DFT results

1. orthorhombic Ti2V4Pd3 (Fmm2): HSE06 computed energy gap 0.00 eV
2. Cd7STe6 (R3m): HSE06 computed energy gap 1.21 eV
3. monoclinic CrTa4NbB6 (P2/m), constrained to the CrTa4NbC6 lattice: r²SCAN+rVV10 computed energy gap 0.00 eV
4. orthorhombic SrNiGe2 (Cmcm), (010) biaxial strain, ε = -2.4%: r2SCAN computed energy gap 0.00 eV
5. monoclinic Y3Cd4Al2 (C2/m): HISS computed energy gap 0.00 eV
6. Sc2GaAlN4 (I-4), +1.5% uniaxial strain along [110]: HSE06 computed energy gap 3.98 eV
7. monoclinic Sb2Se5 (C2/m): r²SCAN+D3(BJ) computed energy gap 0.00 eV
8. tetragonal AgZnNbO4 (I-4), (001) biaxial strain, ε = +1.5%: LDA computed energy gap 1.98 eV